{"compound": "single N₂ molecule in an interstitial position in amorphous InGaZnO₄ cooled from the melt at 270 K/ps", "system": "at a site beside a void where it rests at charge 0 as an N2 molecule, with N bonded to no metal, and N bonded to no metal, Fermi level at the conduction band minimum, against N2 gas", "method": "r²SCAN", "remark": "a learned potential made the glass; not checked against measurements; without dispersion; one site in one model", "energy required to form the defect in charge state 0 [eV]": -0.05}
{"compound": "CH3C(O)CHCHCHCHCH adsorbed on Mo(110)", "method": "RPBE//rev-vdW-DF2", "remark": "the same calculation in rev-vdW-DF2 missed its lab check", "energy of formation from CH₄(g), H₂O(g) and H₂(g) [eV]": 6.86}
{"compound": "SiN(C(CH3)(NCH3))(CH3) adsorbed on Cu(111)", "method": "optB88-vdW//rev-vdW-DF2", "remark": "the same calculation in rev-vdW-DF2 missed its lab check", "ΔE_form (ref. CH₄(g), NH₃(g), SiH₄(g), H₂(g)) [eV]": 3.53}
{"compound": "Al(C₂H₅)Cl/θ-CuAl₂(001) (Al-terminated)", "method": "rev-vdW-DF2", "remark": "this method missed its lab check", "formation energy referenced to solid Al and gas-phase CH₄, HCl and H₂ [eV]": -0.73}
{"compound": "near-interfacial H_i defect in an a-SiO₂/a-InGaZnO₄ stack", "system": "3.5 Å into the amorphous InGaZnO4 from interface 1, bonded to 1 O at charge +1, bonded to 1 Ga at charge -1, Fermi level at the VBM of amorphous InGaZnO4, against H2 molecules", "method": "HSE06", "remark": "one site in one model; its depth differs with its charge; not checked against measurements", "formation energy of the -1 charge state [eV]": 4.01}
{"compound": "Ni(C₂H₅)Cl* on Ni(111)", "method": "r2SCAN+rVV10//rev-vdW-DF2", "remark": "the same calculation in rev-vdW-DF2 missed its lab check", "formation energy referenced to solid Ni and gas-phase CH₄, HCl and H₂ [eV]": 0.38}
{"compound": "PtCl₂(CO)(ads) on PtSi(011) (b < a < c setting) with outermost Si layer", "method": "rev-vdW-DF2", "remark": "this method missed its lab check", "formation energy with Pt(s), CH₄(g), H₂O(g), HCl(g) and H₂(g) as reference species [eV]": 0.06}
{"compound": "atomic H adsorbed on Ru(0001) precovered with 1.3 PhEt per nm²", "system": "1.59 nm² cell, PhEt: ethylbenzene", "method": "r2SCAN+rVV10//rev-vdW-DF2", "remark": "the same calculation in rev-vdW-DF2 missed its lab check on clean surfaces", "formation energy with H₂(g) as the reference state [eV]": -0.69}
{"compound": "SiFI(ads) on IrSi(011) (b < a < c setting) with outermost Si layer", "method": "r2SCAN+rVV10//rev-vdW-DF2", "remark": "the same calculation in rev-vdW-DF2 missed its lab check", "ΔE_form (ref. HF(g), SiH₄(g), HI(g), H₂(g)) [eV]": -3.99}
{"compound": "CH₃CHCHC on Al/Ir-terminated IrAl(110)", "method": "rev-vdW-DF2", "remark": "this method missed its lab check", "ΔE_f [CH₄(g)/H₂(g) reference] [eV]": 3.93}
{"compound": "SiFCH3 adsorbed on Si-terminated hexagonal MoSi2(10-11)", "method": "rev-vdW-DF2", "remark": "this method missed its lab check", "ΔE_form (ref. CH₄(g), SiH₄(g), HF(g), H₂(g)) [eV]": -1.85}
{"compound": "MoF₂ adsorbed on the Si-terminated Mo₃Si(110) surface", "method": "optB88-vdW//rev-vdW-DF2", "remark": "the same calculation in rev-vdW-DF2 missed its lab check", "formation energy (reference species: Mo(s), HF(g), H₂(g)) [eV]": -1.34}